Calculated properties

Crystal  Case  Theory  Remark  Length of the breaking Ni-C bond in the transition state [Å]  dTS(C-H), forming bond [Å]  abs(ν_imag) at the TS, rigid slab [cm^-1]  net charge on the adsorbate at the saddle point (Bader partitioning) [e]  Zero-point energy correction to the forward activation energy [eV]
the reaction Ni(CH2CHCH2)* + H* → Ni* + CH3CHCH2* on Si-terminated NiSi2(111)  -  rev-vdW-DF2  the saddle is only one stage's, and another may be higher; DFT didn't follow the whole path  2.09  1.57  1278  -0.54  -0.07
the reaction Ni(tmeda)(C2H5)Cl* + H* → Ni(tmeda)Cl* + C2H6* on Al/Ni-terminated NiAl(110)  tmeda: tetramethylethylenediamine  rev-vdW-DF2  further bonds break past the saddle  2.02  1.60  774  -0.16  -0.04